the relaxation of a second structure type (r2SCAN) predicts that half-Heusler ZrPdSn has a DFT bandgap change ΔE_g on going to the PbFCl-type phase of -0.56 eV and a ΔV/V for the transformation to the PbFCl structure type of -5.8 %.